crystal  symmetry  theory  distance to the next valence band [eV]
Rb2DyYS4  P2/m  r²SCAN+rVV10  0.00
rhombohedral KAg$_2$AsCl$_6$  R3  r²SCAN+rVV10  0.00